{"compound": "ordered In₀.₂₅Al₀.₇₅P", "space_group": "R3m, rhombohedral", "system": "point defect In(P)[0] (site 1 of 4), 32 atoms per supercell", "method": "r2SCAN meta-GGA", "remark": "doubtful", "net spin moment of the cell [μB]": 0.222, "largest spin moment on one atom [μB]": 0.026}